| formula | space group | method | result |
|---|---|---|---|
| Zr₃O₅(O₂) | P2₁/c, #14 | r2SCAN+rVV10 | E_f -3.31 eV/atom |
| Mn2GaGe | I4/mmm | DFT-r2SCAN | largest site-resolved magnetic moment 3.39 μ_B; magnetic polarization J 0.00 T; abs(P(EF)) 0.00 %; energy by which FM order is favored over the best competing order -119 meV per magnetic atom |
| Ca2GaSnN3 | P21/c | DFT-r2SCAN | volume 14.8 Å^3/atom |
| LiFeCr₄S₈ | F4̄3m, #216 | DFT-r2SCAN | total magnetic moment per atom 0.50 Bohr magnetons per atom |